## ZrSc2Pt3Zn3 (space group Amm2)
r2SCAN results
ΔHf: -0.96 eV atom⁻¹

## ScBr2I (space group No. 194)
WC results
remark: doubtful: it includes the strain energy of another functional's geometry
ΔHf: -1.33 eV atom⁻¹